{"compound": "cubic IrTaSi", "space_group": "F-43m", "system": "uniaxial strain ε = -3% along [111]", "method": "PBEsol on HSE06 bands + SOC", "directionally averaged electron mobility at room temperature [cm² V⁻¹ s⁻¹]": 636.2, "electron mobility along the stress direction at room temperature [cm² V⁻¹ s⁻¹]": 620.9, "average electron mobility perpendicular to the stress at room temperature [cm² V⁻¹ s⁻¹]": 643.9, "orientation-averaged mobility of holes at room temperature [cm² V⁻¹ s⁻¹]": 121.9, "longitudinal hole mobility μh (along the stress, T = 300 K) [cm² V⁻¹ s⁻¹]": 119.6, "μp (⊥ stress, avg., 300 K) [cm² V⁻¹ s⁻¹]": 123.1}
{"compound": "hexagonal ordered Mg0.5Zn0.5O", "space_group": "P-6m2", "system": "+1% isotropic strain within the (10-10) plane", "method": "PBEsol on HSE06 bands + SOC", "directionally averaged electron mobility at room temperature [cm² V⁻¹ s⁻¹]": 195.3, "μn (∥ strain plane, avg., 300 K) [cm² V⁻¹ s⁻¹]": 190.9, "μe,⊥(300 K) along the strain-plane normal [cm² V⁻¹ s⁻¹]": 204.1}
{"compound": "rhombohedral IrRbSe2", "space_group": "R-3m", "method": "PBEsol on HSE06 bands + SOC", "directionally averaged electron mobility at room temperature [cm² V⁻¹ s⁻¹]": 208.1, "ab-plane electron mobility μe at room temperature [cm² V⁻¹ s⁻¹]": 259.8, "μe along c at room temperature [cm² V⁻¹ s⁻¹]": 104.8, "orientation-averaged mobility of holes at room temperature [cm² V⁻¹ s⁻¹]": 22.75, "μh (⊥ c, 300 K) [cm² V⁻¹ s⁻¹]": 29.59, "hole drift mobility μp (∥ c, T = 300 K) [cm² V⁻¹ s⁻¹]": 9.062}
{"compound": "tetragonal B2PAs", "space_group": "P-4m2", "system": "uniaxial strain ε = -1.2% along [100]", "method": "PBEsol on HSE06 bands + SOC", "remark": "doubtful", "directionally averaged electron mobility at room temperature [cm² V⁻¹ s⁻¹]": 805.2, "electron mobility along the stress direction at room temperature [cm² V⁻¹ s⁻¹]": 566.1, "average electron mobility perpendicular to the stress at room temperature [cm² V⁻¹ s⁻¹]": 924.7, "orientation-averaged mobility of holes at room temperature [cm² V⁻¹ s⁻¹]": 3442, "longitudinal hole mobility μh (along the stress, T = 300 K) [cm² V⁻¹ s⁻¹]": 6147, "μp (⊥ stress, avg., 300 K) [cm² V⁻¹ s⁻¹]": 2090}
{"compound": "rhombohedral Al4C3", "system": "-1% isotropic strain within the (10-10) plane", "method": "PBEsol on HSE06 bands + SOC", "directionally averaged electron mobility at room temperature [cm² V⁻¹ s⁻¹]": 242.6, "μn (∥ strain plane, avg., 300 K) [cm² V⁻¹ s⁻¹]": 166.8, "μe,⊥(300 K) along the strain-plane normal [cm² V⁻¹ s⁻¹]": 394.2, "orientation-averaged mobility of holes at room temperature [cm² V⁻¹ s⁻¹]": 50.98, "mean in-plane hole mobility at room temperature (plane of strain) [cm² V⁻¹ s⁻¹]": 67.56, "300 K hole mobility in the direction normal to the strained plane [cm² V⁻¹ s⁻¹]": 17.81}
{"compound": "tetragonal TiSrN2", "space_group": "P4/nmm", "method": "PBEsol on HSE06 bands + SOC", "remark": "doubtful: differences from other cells or methods may come from unequal k-meshes, smearings or other settings", "directionally averaged electron mobility at room temperature [cm² V⁻¹ s⁻¹]": 153.8, "ab-plane electron mobility μe at room temperature [cm² V⁻¹ s⁻¹]": 230.6, "μe along c at room temperature [cm² V⁻¹ s⁻¹]": 0.034, "orientation-averaged mobility of holes at room temperature [cm² V⁻¹ s⁻¹]": 81.81, "μh (⊥ c, 300 K) [cm² V⁻¹ s⁻¹]": 103.2, "hole drift mobility μp (∥ c, T = 300 K) [cm² V⁻¹ s⁻¹]": 38.93}
{"compound": "SiGe", "space_group": "Imm2", "method": "PBEsol on HSE06 bands + SOC", "remark": "doubtful", "directionally averaged electron mobility at room temperature [cm² V⁻¹ s⁻¹]": 4815, "orientation-averaged mobility of holes at room temperature [cm² V⁻¹ s⁻¹]": 1706}
{"compound": "antiperovskite Mg3NSb", "system": "-1.6% isotropic strain within the (001) plane", "method": "PBEsol on HSE06 bands + SOC", "directionally averaged electron mobility at room temperature [cm² V⁻¹ s⁻¹]": 425.6, "μn (∥ strain plane, avg., 300 K) [cm² V⁻¹ s⁻¹]": 414.0, "μe,⊥(300 K) along the strain-plane normal [cm² V⁻¹ s⁻¹]": 448.7, "orientation-averaged mobility of holes at room temperature [cm² V⁻¹ s⁻¹]": 262.0, "mean in-plane hole mobility at room temperature (plane of strain) [cm² V⁻¹ s⁻¹]": 319.9, "300 K hole mobility in the direction normal to the strained plane [cm² V⁻¹ s⁻¹]": 146.2}
{"compound": "orthorhombic SiC", "space_group": "Imm2", "system": "pressure: 4 GPa", "method": "PBEsol on HSE06 bands + SOC", "directionally averaged electron mobility at room temperature [cm² V⁻¹ s⁻¹]": 1909, "observed": "SiC (phase not stated) at ambient pressure: electron mobility 400 cm²/(V s)"}
{"compound": "CsRbMg2P2", "space_group": "P4mm", "method": "PBEsol on HSE06 bands + SOC", "directionally averaged electron mobility at room temperature [cm² V⁻¹ s⁻¹]": 160.8, "ab-plane electron mobility μe at room temperature [cm² V⁻¹ s⁻¹]": 178.6, "μe along c at room temperature [cm² V⁻¹ s⁻¹]": 125.1, "μh (⊥ c, 300 K) [cm² V⁻¹ s⁻¹]": 21.13, "hole drift mobility μp (∥ c, T = 300 K) [cm² V⁻¹ s⁻¹]": 3.595}
{"compound": "B1 AlN", "system": "uniaxial strain ε = -0.8% along [111]", "method": "PBEsol on HSE06 bands + SOC", "directionally averaged electron mobility at room temperature [cm² V⁻¹ s⁻¹]": 731.7, "electron mobility along the stress direction at room temperature [cm² V⁻¹ s⁻¹]": 591.9, "average electron mobility perpendicular to the stress at room temperature [cm² V⁻¹ s⁻¹]": 801.7, "orientation-averaged mobility of holes at room temperature [cm² V⁻¹ s⁻¹]": 136.4, "longitudinal hole mobility μh (along the stress, T = 300 K) [cm² V⁻¹ s⁻¹]": 311.9, "μp (⊥ stress, avg., 300 K) [cm² V⁻¹ s⁻¹]": 48.74, "observed": "unstrained AlN (P63mc): electron mobility 426 cm²/(V s); unstrained AlN (wurtzite, P63mc): hole mobility 14 cm²/(V s) (300 K, intrinsic)"}
{"compound": "InAlN2", "space_group": "Pmc21", "system": "-1.6% biaxial strain in the (010) plane", "method": "PBEsol on HSE06 bands + SOC", "directionally averaged electron mobility at room temperature [cm² V⁻¹ s⁻¹]": 671.0, "μn (∥ strain plane, avg., 300 K) [cm² V⁻¹ s⁻¹]": 622.8, "μe,⊥(300 K) along the strain-plane normal [cm² V⁻¹ s⁻¹]": 767.2, "orientation-averaged mobility of holes at room temperature [cm² V⁻¹ s⁻¹]": 38.29, "mean in-plane hole mobility at room temperature (plane of strain) [cm² V⁻¹ s⁻¹]": 52.99, "300 K hole mobility in the direction normal to the strained plane [cm² V⁻¹ s⁻¹]": 8.889}
{"compound": "tetragonal GaBP2", "space_group": "P-4m2", "system": "pressure: 4 GPa", "method": "PBEsol on HSE06 bands + SOC", "directionally averaged electron mobility at room temperature [cm² V⁻¹ s⁻¹]": 1529, "μe along c at room temperature [cm² V⁻¹ s⁻¹]": 2301, "orientation-averaged mobility of holes at room temperature [cm² V⁻¹ s⁻¹]": 856.4, "μh (⊥ c, 300 K) [cm² V⁻¹ s⁻¹]": 797.4}
{"compound": "GaSb", "method": "PBEsol on HSE06 bands + SOC", "directionally averaged electron mobility at room temperature [cm² V⁻¹ s⁻¹]": 48490, "μn (∥ strain plane, avg., 300 K) [cm² V⁻¹ s⁻¹]": 48490, "μe,⊥(300 K) along the strain-plane normal [cm² V⁻¹ s⁻¹]": 48490, "orientation-averaged mobility of holes at room temperature [cm² V⁻¹ s⁻¹]": 962.4, "mean in-plane hole mobility at room temperature (plane of strain) [cm² V⁻¹ s⁻¹]": 962.4, "300 K hole mobility in the direction normal to the strained plane [cm² V⁻¹ s⁻¹]": 962.4, "observed": "electron mobility 4000 cm²/(V s) (sphalerite, 298 K), hole mobility 1400 cm²/(V s) (cubic, 300 K)"}
{"compound": "rhombohedral Al2ScYN4", "space_group": "R3m", "method": "PBEsol on HSE06 bands + SOC", "directionally averaged electron mobility at room temperature [cm² V⁻¹ s⁻¹]": 349.8, "ab-plane electron mobility μe at room temperature [cm² V⁻¹ s⁻¹]": 383.2, "μe along c at room temperature [cm² V⁻¹ s⁻¹]": 283.2, "μn (∥ strain plane, avg., 300 K) [cm² V⁻¹ s⁻¹]": 333.2, "μe,⊥(300 K) along the strain-plane normal [cm² V⁻¹ s⁻¹]": 383.2, "orientation-averaged mobility of holes at room temperature [cm² V⁻¹ s⁻¹]": 302.8}
{"compound": "orthorhombic ordered Sc0.25Al0.75N", "space_group": "Amm2", "method": "PBEsol on HSE06 bands + SOC", "directionally averaged electron mobility at room temperature [cm² V⁻¹ s⁻¹]": 368.8, "electron mobility along the stress direction at room temperature [cm² V⁻¹ s⁻¹]": 451.5, "average electron mobility perpendicular to the stress at room temperature [cm² V⁻¹ s⁻¹]": 327.4}
{"compound": "rhombohedral ZnGaInO4", "space_group": "R3m", "system": "-0.5% isotropic strain within the (10-10) plane", "method": "PBEsol on HSE06 bands + SOC", "directionally averaged electron mobility at room temperature [cm² V⁻¹ s⁻¹]": 328.2, "μn (∥ strain plane, avg., 300 K) [cm² V⁻¹ s⁻¹]": 317.5, "μe,⊥(300 K) along the strain-plane normal [cm² V⁻¹ s⁻¹]": 349.5, "observed": "ZnGaInO4 (amorphous): electron mobility 10 cm²/(V s) (Hall mobility, low-quality film (low laser fluence), annealed at 400 C)"}
{"compound": "cubic SnSr2", "space_group": "Fm-3m", "system": "pressure: 4 GPa", "method": "PBEsol on HSE06 bands + SOC", "directionally averaged electron mobility at room temperature [cm² V⁻¹ s⁻¹]": 77.38, "orientation-averaged mobility of holes at room temperature [cm² V⁻¹ s⁻¹]": 33.90}
{"compound": "trigonal AlGa2P2As", "space_group": "P3m1", "system": "+1.2% isotropic strain within the (0001) plane", "method": "PBEsol on HSE06 bands + SOC", "directionally averaged electron mobility at room temperature [cm² V⁻¹ s⁻¹]": 432.8, "μn (∥ strain plane, avg., 300 K) [cm² V⁻¹ s⁻¹]": 617.3, "μe,⊥(300 K) along the strain-plane normal [cm² V⁻¹ s⁻¹]": 63.59, "orientation-averaged mobility of holes at room temperature [cm² V⁻¹ s⁻¹]": 276.4, "mean in-plane hole mobility at room temperature (plane of strain) [cm² V⁻¹ s⁻¹]": 158.1, "300 K hole mobility in the direction normal to the strained plane [cm² V⁻¹ s⁻¹]": 513.0}
{"compound": "trigonal AlYO3", "space_group": "P3m1", "system": "-2% isotropic strain within the (0001) plane", "method": "PBEsol on HSE06 bands + SOC", "directionally averaged electron mobility at room temperature [cm² V⁻¹ s⁻¹]": 92.64, "μn (∥ strain plane, avg., 300 K) [cm² V⁻¹ s⁻¹]": 110.4, "μe,⊥(300 K) along the strain-plane normal [cm² V⁻¹ s⁻¹]": 57.08}
{"compound": "tetragonal In2AgPS2", "space_group": "I-4m2", "method": "PBEsol on HSE06 bands + SOC", "directionally averaged electron mobility at room temperature [cm² V⁻¹ s⁻¹]": 865.4, "ab-plane electron mobility μe at room temperature [cm² V⁻¹ s⁻¹]": 871.0, "μe along c at room temperature [cm² V⁻¹ s⁻¹]": 854.3, "orientation-averaged mobility of holes at room temperature [cm² V⁻¹ s⁻¹]": 55.57, "μh (⊥ c, 300 K) [cm² V⁻¹ s⁻¹]": 57.26, "hole drift mobility μp (∥ c, T = 300 K) [cm² V⁻¹ s⁻¹]": 52.18}
{"compound": "rhombohedral ordered Cd0.5Zn0.5Se", "space_group": "R3m", "system": "+2% isotropic strain within the (0001) plane", "method": "PBEsol on HSE06 bands + SOC", "remark": "doubtful", "directionally averaged electron mobility at room temperature [cm² V⁻¹ s⁻¹]": 659.3, "μn (∥ strain plane, avg., 300 K) [cm² V⁻¹ s⁻¹]": 657.1, "μe,⊥(300 K) along the strain-plane normal [cm² V⁻¹ s⁻¹]": 663.7, "orientation-averaged mobility of holes at room temperature [cm² V⁻¹ s⁻¹]": 37.24, "mean in-plane hole mobility at room temperature (plane of strain) [cm² V⁻¹ s⁻¹]": 37.82, "300 K hole mobility in the direction normal to the strained plane [cm² V⁻¹ s⁻¹]": 36.09}
{"compound": "chalcopyrite BeGeN2", "method": "PBEsol on HSE06 bands + SOC", "directionally averaged electron mobility at room temperature [cm² V⁻¹ s⁻¹]": 608.7, "ab-plane electron mobility μe at room temperature [cm² V⁻¹ s⁻¹]": 556.3, "μe along c at room temperature [cm² V⁻¹ s⁻¹]": 713.6, "μn (∥ strain plane, avg., 300 K) [cm² V⁻¹ s⁻¹]": 556.3, "μe,⊥(300 K) along the strain-plane normal [cm² V⁻¹ s⁻¹]": 713.6, "orientation-averaged mobility of holes at room temperature [cm² V⁻¹ s⁻¹]": 119.5}
{"compound": "zinc-blende GaN", "space_group": "F-43m", "system": "+1.5% uniaxial strain along [111]", "method": "PBEsol on HSE06 bands + SOC", "directionally averaged electron mobility at room temperature [cm² V⁻¹ s⁻¹]": 2140, "electron mobility along the stress direction at room temperature [cm² V⁻¹ s⁻¹]": 2226, "average electron mobility perpendicular to the stress at room temperature [cm² V⁻¹ s⁻¹]": 2097, "orientation-averaged mobility of holes at room temperature [cm² V⁻¹ s⁻¹]": 110.5, "longitudinal hole mobility μh (along the stress, T = 300 K) [cm² V⁻¹ s⁻¹]": 45.21, "μp (⊥ stress, avg., 300 K) [cm² V⁻¹ s⁻¹]": 143.1, "observed": "GaN (zincblende, F-43m): hole mobility 350 cm²/(V s) (300 K, p-type, acceptor concentration 1e13 cm-3); unstrained GaN (β, F-43m): electron mobility 760 cm²/(V s) (300 K)"}
{"compound": "rhombohedral AlBAs2", "space_group": "R3m", "method": "PBEsol on HSE06 bands + SOC", "directionally averaged electron mobility at room temperature [cm² V⁻¹ s⁻¹]": 422.1, "ab-plane electron mobility μe at room temperature [cm² V⁻¹ s⁻¹]": 397.9, "μe along c at room temperature [cm² V⁻¹ s⁻¹]": 470.5, "electron mobility along the stress direction at room temperature [cm² V⁻¹ s⁻¹]": 397.9, "average electron mobility perpendicular to the stress at room temperature [cm² V⁻¹ s⁻¹]": 434.2}
{"compound": "trigonal Ge2Si", "space_group": "P3m1", "system": "-1.5% isotropic strain within the (0001) plane", "method": "PBEsol on HSE06 bands + SOC", "remark": "doubtful", "directionally averaged electron mobility at room temperature [cm² V⁻¹ s⁻¹]": 765.2, "μn (∥ strain plane, avg., 300 K) [cm² V⁻¹ s⁻¹]": 706.4, "μe,⊥(300 K) along the strain-plane normal [cm² V⁻¹ s⁻¹]": 882.8, "orientation-averaged mobility of holes at room temperature [cm² V⁻¹ s⁻¹]": 4988, "mean in-plane hole mobility at room temperature (plane of strain) [cm² V⁻¹ s⁻¹]": 6861, "300 K hole mobility in the direction normal to the strained plane [cm² V⁻¹ s⁻¹]": 1242}
{"compound": "BN", "space_group": "F-43m", "method": "PBEsol on HSE06 bands + SOC", "directionally averaged electron mobility at room temperature [cm² V⁻¹ s⁻¹]": 1238, "electron mobility along the stress direction at room temperature [cm² V⁻¹ s⁻¹]": 1238, "average electron mobility perpendicular to the stress at room temperature [cm² V⁻¹ s⁻¹]": 1238, "orientation-averaged mobility of holes at room temperature [cm² V⁻¹ s⁻¹]": 366.9, "longitudinal hole mobility μh (along the stress, T = 300 K) [cm² V⁻¹ s⁻¹]": 366.9, "μp (⊥ stress, avg., 300 K) [cm² V⁻¹ s⁻¹]": 366.9, "observed": "electron mobility 200 cm²/(V s) (cubic, 300 K), hole mobility 500 cm²/(V s) (cubic, 300 K, p-type, acceptor concentration 5e18 cm-3)"}
{"compound": "cubic ordered Sc0.75In0.25N", "space_group": "Pm-3m", "system": "uniaxial strain ε = -1% along [111]", "method": "PBEsol on HSE06 bands + SOC", "directionally averaged electron mobility at room temperature [cm² V⁻¹ s⁻¹]": 341.6, "electron mobility along the stress direction at room temperature [cm² V⁻¹ s⁻¹]": 351.5, "average electron mobility perpendicular to the stress at room temperature [cm² V⁻¹ s⁻¹]": 336.6, "orientation-averaged mobility of holes at room temperature [cm² V⁻¹ s⁻¹]": 223.1, "longitudinal hole mobility μh (along the stress, T = 300 K) [cm² V⁻¹ s⁻¹]": 217.2, "μp (⊥ stress, avg., 300 K) [cm² V⁻¹ s⁻¹]": 226.1}
{"compound": "rhombohedral ZnSiN2", "space_group": "R-3m", "system": "uniaxial strain ε = +1% along [0001]", "method": "PBEsol on HSE06 bands + SOC", "directionally averaged electron mobility at room temperature [cm² V⁻¹ s⁻¹]": 118.9, "electron mobility along the stress direction at room temperature [cm² V⁻¹ s⁻¹]": 131.0, "average electron mobility perpendicular to the stress at room temperature [cm² V⁻¹ s⁻¹]": 112.9}
{"compound": "tetragonal ZrMgN2", "space_group": "I41/amd", "system": "-2% isotropic strain within the (001) plane", "method": "PBEsol on HSE06 bands + SOC", "directionally averaged electron mobility at room temperature [cm² V⁻¹ s⁻¹]": 466.1, "μn (∥ strain plane, avg., 300 K) [cm² V⁻¹ s⁻¹]": 640.3, "μe,⊥(300 K) along the strain-plane normal [cm² V⁻¹ s⁻¹]": 117.6, "orientation-averaged mobility of holes at room temperature [cm² V⁻¹ s⁻¹]": 162.9, "mean in-plane hole mobility at room temperature (plane of strain) [cm² V⁻¹ s⁻¹]": 212.4, "300 K hole mobility in the direction normal to the strained plane [cm² V⁻¹ s⁻¹]": 63.81}
{"compound": "In2SeS", "space_group": "Cm", "system": "-1% uniaxial strain along [010]", "method": "PBEsol on HSE06 bands + SOC", "directionally averaged electron mobility at room temperature [cm² V⁻¹ s⁻¹]": 158.0, "electron mobility along the stress direction at room temperature [cm² V⁻¹ s⁻¹]": 116.5, "average electron mobility perpendicular to the stress at room temperature [cm² V⁻¹ s⁻¹]": 178.7, "orientation-averaged mobility of holes at room temperature [cm² V⁻¹ s⁻¹]": 99.30, "longitudinal hole mobility μh (along the stress, T = 300 K) [cm² V⁻¹ s⁻¹]": 84.82, "μp (⊥ stress, avg., 300 K) [cm² V⁻¹ s⁻¹]": 106.5}
{"compound": "hexagonal YN", "space_group": "P63/mmc", "system": "shear strain of +1.5% between the [1-100] and [11-20] directions", "method": "PBEsol on HSE06 bands + SOC", "directionally averaged electron mobility at room temperature [cm² V⁻¹ s⁻¹]": 156.3, "orientation-averaged mobility of holes at room temperature [cm² V⁻¹ s⁻¹]": 134.1, "observed": "YN (Fm-3m): electron mobility 10.4 cm²/(V s) (film, 7.7e+19 carriers per cm³, 298 K, Hall mobility)"}